Calculated properties

According to r2SCAN+SOC, orthorhombic Cs<sub>2</sub>Cu<sub>2</sub>ZrS<sub>4</sub> in C222 has a valence spin splitting of 26 meV, a conduction spin splitting of 0.00 meV and a conduction spin splitting coefficient α of 0.05 eV Å. At the r2SCAN+rVV10 level, triclinic C<sub>4</sub>H<sub>20</sub>B<sub>20</sub>Te<sub>4</sub> in P-1 shows a mean electron mass of 1.80 electron masses. At the DFT-r2SCAN level, trigonal YbZn<sub>2</sub>P<sub>2</sub> in P-3m1 shows a plasma frequency of 1.10 eV, a rms Fermi velocity of 2.51 ×10⁵ m/s, a resistivity times mean free path of 128 ×10⁻¹⁶ Ω m², a lowest plasma frequency of 0.59 eV, a highest plasma frequency of 1.28 eV and a resistivity times mean free path along best axis of 101 ×10⁻¹⁶ Ω m². At the DFT-r2SCAN level, hexagonal LuGaO<sub>3</sub> in P6<sub>3</sub>/mmc shows an electron mass (in the ab plane) of 0.34 m_e and an electron mass (along c) of 0.37 m_e. According to DFT-r2SCAN, rhombohedral TiTa<sub>3</sub>Fe<sub>8</sub> in R3m has a nearest neighbours (Fe–Fe) of 2.41 Å, a nearest neighbours (Ta–Fe) of 2.83 Å and a nearest neighbours (Ti–Fe) of 2.83 Å. According to r2SCAN+U, trigonal SrCaNiF<sub>6</sub> in P-31c has a mean Bader charge (Sr) of 1.75 e, a mean Bader charge (Ca) of 1.67 e, a mean Bader charge (Ni) of 1.48 e and a mean Bader charge (F) of -0.82 e. At the r2SCAN+rVV10 level, monoclinic AgInZrSe<sub>3</sub> in P2<sub>1</sub>/m shows an electrons per atom (filled shells, Ag 4d) of 9.7, a band centre from the valence band top (filled shells, Ag 4d) of -4.78 eV, an electrons per atom (filled shells, In 5s) of 1.9, a band centre from the valence band top (filled shells, In 5s) of -3.48 eV, an electrons per atom (filled shells, In 5p) of 1.0 and an electrons per atom (filled shells, Zr 4d) of 2.7. According to DFT-r2SCAN, MgHfIr4Zn2 in P4/mmm has a plasma frequency of 5.62 eV, a rms Fermi velocity of 7.51 ×10⁵ m/s, a resistivity times mean free path of 12.1 ×10⁻¹⁶ Ω m², a lowest plasma frequency of 5.57 eV, a highest plasma frequency of 5.65 eV and a resistivity times mean free path along best axis of 11.9 ×10⁻¹⁶ Ω m².